DFT results

* bare Mo(110), surface Mo atom (bonded to 10 Mo, and to C and O of the adsorbate; 0.1 Å above the adsorbate-free surface's top heavy atom) beside reacted CO2 (split into O (on Mo) and CO (on Mo)), coverage 0.89 per nm²: PBEsol ΔSCF on r²SCAN+rVV10 geometries (remark: other products may be lower) Fermi-referenced Mo 3d5/2 XPS binding energy calibrated to a single measured peak 227.76 eV, E_B(Mo 3d5/2) − E_B(substrate Mo 3d5/2) -0.13 eV